{"compound": "TiWMoIr", "space_group": "F-43m, no. 216", "method": "r²SCAN", "ΔEf [eV/atom]": -0.4}
{"compound": "MoPt4", "space_group": "I4/m", "method": "LDA", "ΔEf [eV/atom]": -0.3}
{"compound": "MgLa₂SiO₆", "space_group": "I4/m, no. 87", "method": "LDA", "remark": "doubtful: it includes the strain energy of another functional's geometry", "ΔEf [eV/atom]": -3.6}
{"compound": "Zr₂WIn", "space_group": "P4/mmm, no. 123", "method": "r²SCAN", "ΔEf [eV/atom]": -0.2}
{"compound": "Ti4GaSi", "space_group": "I422", "method": "WC", "ΔEf [eV/atom]": -0.5}
{"compound": "NaK₂P", "space_group": "Fm-3m, no. 225", "method": "RPA@r2SCAN", "ΔEf [eV/atom]": -0.2}
{"compound": "LaYAl₂In₂", "space_group": "P-3m1, no. 164", "method": "mBEEF", "remark": "doubtful: it includes the strain energy of another functional's geometry", "ΔEf [eV/atom]": -0.5}
{"compound": "Au₃AgZn₄", "space_group": "R-3m, no. 166", "method": "r2SCAN+D3(BJ)-ATM+SOC", "remark": "doubtful: it includes the strain energy of another functional's geometry", "ΔEf [eV/atom]": -0.2}
{"compound": "AuPt₂", "space_group": "P-3m1, no. 164", "method": "GGA-PBEsol", "ΔEf [eV/atom]": 0.0}
{"compound": "Mn₄Fe₂Si₅Ge", "space_group": "Imm2, no. 44", "method": "r²SCAN", "ΔEf [eV/atom]": -0.2}
{"compound": "ScPt2Cu", "space_group": "I4/mmm", "method": "r2SCAN+SOC", "ΔEf [eV/atom]": -0.9}
{"compound": "Mn₂AlPd₉", "space_group": "P-3m1, no. 164", "method": "rVV10", "remark": "doubtful: it includes the strain energy of another functional's geometry", "ΔEf [eV/atom]": -0.3}
{"compound": "ZrSnPtS6", "space_group": "P3m1", "method": "LDA", "remark": "doubtful: it includes the strain energy of another functional's geometry", "ΔEf [eV/atom]": -0.9}
{"compound": "W3Rh", "space_group": "Pm-3m", "method": "HSE06", "remark": "doubtful: it includes the strain energy of another functional's geometry", "ΔEf [eV/atom]": 0.2}
{"compound": "La₂Y₄SnSiC₂", "space_group": "I4/mmm, no. 139", "method": "GGA-PBEsol", "ΔEf [eV/atom]": -0.5}
{"compound": "Ca₇MgSi₄", "space_group": "P-43m, no. 215", "method": "PET-OMAD-S (machine-learned potential)", "ΔEf [eV/atom]": -0.4}
{"compound": "NiIn₂", "space_group": "I4/mcm, no. 140", "method": "HSE06", "ΔEf [eV/atom]": -0.2}
{"compound": "CaPdRhP2", "space_group": "I-4m2", "method": "HSE06", "ΔEf [eV/atom]": -1.0}
{"compound": "TiCuAl₆", "space_group": "Cmmm, no. 65", "method": "HSE06", "remark": "doubtful: it includes the strain energy of another functional's geometry", "ΔEf [eV/atom]": -0.1}
{"compound": "InGaO₃", "space_group": "Pcca, no. 54", "method": "GGA-PBEsol", "ΔEf [eV/atom]": -1.7}
{"compound": "RbCl₂", "space_group": "C2/m, no. 12", "method": "PET-OMAD-S (machine-learned potential)", "ΔEf [eV/atom]": -1.4}
{"compound": "RaAu₂Cl₆", "space_group": "Immm, no. 71", "method": "HSE06", "ΔEf [eV/atom]": -1.0}
{"compound": "Rb₂TiBrCl₅", "space_group": "I4mm, no. 107", "method": "MS1", "ΔEf [eV/atom]": -1.9}
{"compound": "C₃Ge₂Si", "space_group": "Imm2, no. 44", "method": "HSE06", "remark": "doubtful: it includes the strain energy of another functional's geometry", "ΔEf [eV/atom]": 0.5}